DFT results

At the DFT (r2SCAN) level, Pt$_{2}$Al [Fm$\bar{3}$m] shows an elastic modulus C$_{44}$ of 49.34 GPa, an isotropic Poisson ratio (VRH) of 0.357, a longitudinal sound speed in the polycrystalline material of 4.335 km/s, a S-wave velocity of the polycrystalline material of 2.045 km/s and a Debye temperature derived from elastic moduli of 271.5 K.

According to PET-OMAD-S+D3(BJ) (machine-learned potential), CaMgBiCl [R-3m] has an elastic modulus C$_{44}$ of 31.66 GPa and an isotropic Poisson ratio (VRH) of 0.265.

According to DFT (r2SCAN), Ti$_{3}$HfC$_{2}$N$_{2}$ [Cmmm] has a near-Fermi-level density of states (DOS, window half-width ≈ 0.2 eV) of 0.315 states/eV per atom.

According to DFT (r2SCAN), hcp Ca (remark: doubtful) has a near-Fermi-level density of states (DOS, window half-width ≈ 0.2 eV) of 1.139 states/eV per atom.

At the PET-OMat-S (machine-learned potential) level, TaPt [Pmma] (remark: without LO-TO splitting) shows a highest phonon wavenumber at q = 0 (without LO–TO splitting) of 161 cm⁻¹.

At the vdW-DF-cx level, Ba2SbAs3Bi2 [P1] (remark: doubtful: it includes the strain energy of another functional's geometry) shows a mixing energy relative to BaAs$_{2}$Bi and BaSb$_{2}$Bi in the C2/m structure of 5.946 meV atom⁻¹.

At the BEEF-vdW level, Ti$_{2}$SSe$_{2}$Te [P3m1] shows a calculated band gap of 0.00 eV.

According to DFT (r2SCAN), Ti$_{2}$MoPd [P4/mmm] has a ρ(300 K) of 20.8 μΩ·cm.